First-principles data

Crystal	Symmetry	System	Functional	Remark	Result
W	Im-3m	free-standing 0.62 nm diameter [100] nanowire, 6 atoms per repeat	RPBE on rescaled r²SCAN geometries	this method missed its lab check on elements' work functions	work function 3.85 eV
Ir	Fm-3m	freestanding 0.67 nm (111) film, slab of 3 atomic layers, ordered O adlayer (7.8 atoms/nm²) on the top surface	r²SCAN	this method missed its lab check on elements' work functions; magnetic here, unlike the bulk, perhaps spuriously	work function Φ averaged over both faces 5.89 eV
TiN (titanium nitride)	Fm-3m	free-standing wire, 0.96 nm across and running along [100],, 32 atoms per unit cell, composition Ti16N16	r²SCAN	this method missed its lab check on elements' work functions; magnetic here, unlike the bulk, perhaps spuriously	work function 2.74 eV
surface-bound SiCl on the (0001) facet of cobalt	-	A = 0.85 nm²	rev-vdW-DF2	at best metastable in rev-vdW-DF2; a forced packing, past saturation	work function Φ at 11.8 nm⁻² 5.19 eV; average Bader charge per adsorbate at a coverage of 11.8 nm⁻² 0.23 e; work function Φ at 12.9 nm⁻² 5.11 eV; average Bader charge per adsorbate at a coverage of 12.9 nm⁻² 0.24 e
adlayer of NiCp on Ni(111)	-	A = 1.32 nm²	rev-vdW-DF2	-	work function Φ at 0.8 nm⁻² 4.76 eV; average Bader charge per adsorbate at a coverage of 0.8 nm⁻² 0.19 e; work function Φ at 1.5 nm⁻² 4.18 eV; average Bader charge per adsorbate at a coverage of 1.5 nm⁻² -0.12 e; work function Φ at 3.0 nm⁻² 4.01 eV; average Bader charge per adsorbate at a coverage of 3.0 nm⁻² -0.15 e
surface-bound CH2CHCHCH2 on the (0001) facet of ruthenium	-	A = 1.02 nm²	rev-vdW-DF2	a forced packing, past saturation	work function Φ at 4.9 nm⁻² 3.86 eV; average Bader charge per adsorbate at a coverage of 4.9 nm⁻² -0.41 e
coherent epitaxial Zn film on Ta(100)	-	1-ML overlayer	r²SCAN+rVV10	-	work function 4.60 eV; shortest adlayer–Ta(substrate) interatomic distance, first adlayer 2.75 Å; net Bader charge per atom of the first layer -0.36 e; surface-layer spin moment per atom, magnitude, from Hirshfeld analysis 0.00 μB
overlayer of C atoms on C49-TiSi2(021) (Si termination, a < c < b)	-	A = 1.36 nm²	rev-vdW-DF2	the surface itself rearranges; lies above a mixture of thinner and denser layers in rev-vdW-DF2	work function Φ at 8.1 nm⁻² 4.61 eV; average Bader charge per adsorbate at a coverage of 8.1 nm⁻² -2.21 e
CoSi2 (cobalt silicide)	Fm-3m	freestanding 1.84 nm (111) film, atomic layers: 18, termination: Si on Co (both surfaces), as-cut outer layer spacing: 0.77 Å, adsorbate: N (ordered, top surface), coverage: 8.2 atoms/nm²	RPBE on rescaled r²SCAN geometries	this method missed its lab check on elements' work functions	work function Φ averaged over both faces 5.00 eV
NO-covered Si-terminated Mo3Si(110)	-	A = 1.35 nm²	rev-vdW-DF2	the surface itself rearranges	work function Φ at 11.8 nm⁻² 5.88 eV; average Bader charge per adsorbate at a coverage of 11.8 nm⁻² -0.92 e; work function Φ at 13.3 nm⁻² 6.09 eV; average Bader charge per adsorbate at a coverage of 13.3 nm⁻² -0.93 e; work function Φ at 14.0 nm⁻² 6.20 eV; average Bader charge per adsorbate at a coverage of 14.0 nm⁻² -0.94 e
NH2-covered Al-terminated RuAl(100)	-	A = 1.07 nm²	rev-vdW-DF2	-	work function Φ at 7.4 nm⁻² 3.01 eV; average Bader charge per adsorbate at a coverage of 7.4 nm⁻² -0.85 e; work function Φ at 12.1 nm⁻² 3.04 eV; average Bader charge per adsorbate at a coverage of 12.1 nm⁻² -0.84 e; work function Φ at 14.9 nm⁻² 2.92 eV; average Bader charge per adsorbate at a coverage of 14.9 nm⁻² -0.80 e
initially bare cubic TaN(100), after replacing 10.4 N per nm² by O	-	cell area 0.77 nm²	RPBE//r²SCAN+rVV10	a rebuilt layer, which a real surface needn't reach; the starting surface has a lower form	work function 4.91 eV; change in work function from the unmodified surface 1.96 eV